Calculated properties

We ran HISS on Ag$_{5}$ZrLu$_{4}$ in P4/mmm (+5.4% shear deformation between [001] and [110]) and found that its density of states within about 0.2 eV of the Fermi level is 0.576 states/eV per atom, its energy relative to the unstrained cell is 9.430 meV/atom and its shear stress is 2.401 GPa.

We ran HSE on MoCrTa$_{2}$ in P4/mmm and found that its density of states within about 0.2 eV of the Fermi level is 0.729 states/eV per atom and its mean Fermi velocity is 6.211 10⁵ m/s.